First-principles data

Task: estimate the LAK with a full core hole on r²SCAN geometries result for an O atom (neighbours Ga at 1.90 Å (which has 4 O), Ga at 1.95 Å (5 O), Ga at 2.01 Å (5 O), Zn at 2.03 Å (5 O)) in amorphous Ga-Zn-O with Ga:Zn = 5:1 (undefected host, quenched structure no. 1, broadening width 1 eV, energies corrected to reproduce the experimental peak in ZnO) (remark: not checked against measurements; a learned potential made the glass).
Answer: O K-edge absorption cross section at the 1st of 3 peaks 1.44 Mb, oxygen K-edge photoabsorption cross section at peak 2 of 3 0.99 Mb and O K-edge XANES peak cross-section (peak 3 of 3) 0.64 Mb

Q: What does optB88-vdW//rev-vdW-DF2 give for the surface step Ir(acac)3* → Ir(acac)2* + acac* on a slab of Ir(111) carrying 3.1 preadsorbed C2H5 per nm² (1.61 nm² cell, acac: acetylacetonate) (remark: the same calculation in rev-vdW-DF2 missed its lab check on clean surfaces' barriers; DFT didn't follow the whole path)?
A: The activation energy from the adsorbed reactant is 1.55 eV.

Q: What does HISS give for a near-interface Ge dangling bond (three O neighbours) with an extra Br, GeO2 on Ge(001) (at a depth of 3.6 Å in amorphous GeO2 from interface 2) (remark: one site in one model; shallow levels aren't counted; a lower structure may be missing)?
A: The most stable charge state over the full Ge bandgap is 0.00 e.

Q: What does r²SCAN+rVV10 give for Pd(111) + 15.3 Br/nm² (adsorbed on the bare surface) (simulation cell with a 0.79 nm² cross-section parallel to the surface) (remark: a rebuilt layer, which a real surface needn't reach; from a provisional projection; its electronic state is in doubt; r2SCAN+rVV10's magnetism here may be an artefact)?
A: The initial-state average ICOHP of the back bonds to Pd left unbroken, for surface Pd that gains 2 added Br neighbours is -0.90 eV and the post-modification mean ICOHP of surviving Pd-Pd back bonds at surface Pd bonded to 2 added Br is -0.85 eV.

Q: What does BEEF-vdW + harmonic transition-state theory on rescaled rev-vdW-DF2 geometries and vibrations give for O migration toward the interior of RuAl at its Al/Ru-terminated (110) facet (initial state: most stable subsurface site down to 2.15 Å, final state: most stable site 2.15–4.3 Å deep, moving atom: the most weakly adsorbed of 8 O per cell (10.5 nm⁻²), others remain adsorbed) (remark: not checked against measurements)?
A: The lg(k/s⁻¹) at 200 °C is -6.5, the lg(k/s⁻¹) at 300 °C is -3.1 and the lg(k/s⁻¹) at 400 °C is -0.7.

Q: What does optB88-vdW//rev-vdW-DF2 give for the dissociation of adsorbed HCOOH to adsorbed COOH and H on Mo(110) with 2.3 preadsorbed acetylacetonate ligands per nm² (1.75 nm² cell, acac: acetylacetonate) (remark: the same calculation in rev-vdW-DF2 missed its lab check on clean surfaces' barriers; the layer has a lower arrangement that the search missed; any barrier to entering the layer is left out; the saddle is mainly another motion than the bond's breaking)?
A: The ETS − E(gas-phase reactant) is -1.03 eV.

Task: estimate the HSE06 result for Pt interstitial migration in theta-Al2O3 (path: the lowest for long-range travel along one line, charge +2) (remark: a rival form or path lies close; not checked against measurements).
Answer: lowest principal value of the migration dipole tensor, P_saddle − ⟨P_ground⟩ with the ground state averaged over its orientations (positive when it dilates the lattice) -20.7 eV, intermediate principal value of the saddle-point elastic dipole tensor relative to the orientation-averaged ground state (positive = expansive) -7.0 eV and highest principal value of the activation elastic dipole tensor (saddle point minus orientation-averaged ground state, positive for expansion) 13.5 eV

Q: What does B2GP-PLYP-D3(BJ)//ωB97X-D3(BJ) give for gaseous VEt4 (name: tetraethylvanadium) (remark: not checked against measurements; spin-contaminated)?
A: The E(neutral) − E(anion) at the anion's equilibrium geometry is 1.62 eV.

Task: estimate the transition-state theory on PBEsol result for a single W adatom at a square-microfacet (A-type) step on the Rh(111) surface (remark: the same calculation in r2SCAN+rVV10 missed its lab check on barriers; the adatom is metastable, as it's lower once it enters or rearranges the surface).
Answer: downhill hop rate across the step edge, per path, 25 °C 8.6e-13 s⁻¹, downhill hop rate across the step edge, per path, 100 °C 7.3e-08 s⁻¹, downhill hop rate across the step edge, per path, 250 °C 0.030 s⁻¹ and downhill hop rate across the step edge, per path, 400 °C 40 s⁻¹

Q: What does HSE06 give for Mo(Al) in w-AlN (charge +1, spin 1, about C3v symmetry, nucleus: Al with 4 N at 1.89 to 1.91 Å, 3.22 Å from the atom with the most spin, mean of 3 alike) (remark: the isotropic part lacks core polarization)?
A: The a_iso(²⁷Al) is 7.74 MHz and the ²⁷Al anisotropic hyperfine constant b (A∥ = a + 2b) is 0.96 MHz.

Q: What does LDA give for polar orthorhombic (Pca21) HfO2 with Na on 6.25% of the cation sites and compensating vacancies on 4.69% of the O sites (stress-free, one quasi-random Hf30Na2O61 cell, single domain, axis 1 the long one and 3 along the polarization as counted from fluorite) (remark: not checked against measurements; the polar phase is strongly distorted)?
A: The piezoelectric stress coefficient e31 is 3.11 C/m2, the piezoelectric stress coefficient e32 is -0.79 C/m2, the piezoelectric stress coefficient e15 is 0.34 C/m2 and the piezoelectric stress coefficient e24 is 0.98 C/m2.

Task: estimate the harmonic transition-state theory on optB88-vdW//rev-vdW-DF2 result for the reaction Mo(NH)I3* → Mo(HI)NI2* on Mo/N-terminated β-Mo2N(001) (remark: the same calculation in rev-vdW-DF2 missed its lab check on barriers; the program warned about an electronic state; only an estimate, as no saddle converged).
Answer: base-10 logarithm of the forward reaction rate constant in s⁻¹ at 200 °C -11.4, base-10 logarithm of the forward reaction rate constant in s⁻¹ at 300 °C -6.8 and base-10 logarithm of the forward reaction rate constant in s⁻¹ at 400 °C -3.5

Task: estimate the HSE06 result for Ge(La) in hexagonal La2O3 (μ_tot(q = -1) = 0 μB, μ_tot(q = -2) = 1 μB) (remark: one charge is never the lowest (negative U); the host also self-traps holes; such energies were too low in their lab check).
Answer: vertical PL energy, valence band hole captured by the defect at q = -2 2.81 eV

Task: estimate the PBE0-D3(BJ)//ωB97X-D3(BJ) result for the gas-phase dissociative ionization e⁻ + Zn(dmp)2 → Zn(dmp) + dmp⁺ (rearranged) + 2 e⁻ (dmp: 3-dimethylaminopropyl) (remark: not checked against measurements).
Answer: 0 K thermochemical limit for the reaction 8.22 eV

Q: What does HSE06 give for the Al(Si)–C(Si) center in β-Si3N4 (most favourable atomic arrangement for each defect charge) (remark: not checked against measurements)?
A: The lowest principal value of the elastic dipole tensor for q = -1, EF = E_VBM (positive = expansive) is -12.1 eV, the middle principal elastic dipole moment at charge -1, Fermi level at VBM (sign convention: positive expands the crystal) is -9.7 eV and the maximum principal elastic dipole, charge -1, EF − E_VBM = 0 (positive for expansion) is -9.6 eV.

Task: estimate the r2SCAN result for Cd on Ta's site in Aurivillius-phase SrBi2Ta2O9 [Cmc21] (remark: this charge state isn't settled).
Answer: Q_Bader(Cd), q = +3 1.38 e